Calculations on Ge on Si's site next to a vacancy of Si in diamond cubic Si (Fd-3m) (charge +1, spin 1/2, about Cs symmetry, nucleus: Si with 4 Si at 2.35 to 2.36 Å, 3.84 Å from the atom with the most spin, mean of 2 alike) with HSE06 hybrid DFT (remark: sensitive to the k-mesh; the isotropic part lacks core polarization) yield a principal ²⁹Si hyperfine value (smallest in size) of -21.9 MHz, a principal ²⁹Si hyperfine value (middle in size) of -22.8 MHz and a principal ²⁹Si hyperfine value (largest in size) of -36.4 MHz.